With detailed balance with unit sticking on r2SCAN+rVV10//rev-vdW-DF2, we obtain for NiCl2 adspecies on the Al termination of Ni2Al3(10-11) (remark: the same calculation in rev-vdW-DF2 missed its lab check on binding energies) a log10 of the desorption rate constant in s⁻¹ at 200 °C of -39.6, a log10 of the desorption rate constant in s⁻¹ at 300 °C of -29.8 and a log10 of the desorption rate constant in s⁻¹ at 400 °C of -22.9. Calculations on CH3N(CH3)CH2C(CH3)O adsorbed on Al/Cu-terminated η2-CuAl(001) (axes b < c < a) with detailed balance with unit sticking on RPBE//rev-vdW-DF2 (remark: the same calculation in rev-vdW-DF2 missed its lab check on binding energies) yield a log10 of the desorption rate constant in s⁻¹ at 200 °C of 7.3, a log10 of the desorption rate constant in s⁻¹ at 300 °C of 9.5 and a log10 of the desorption rate constant in s⁻¹ at 400 °C of 11.1.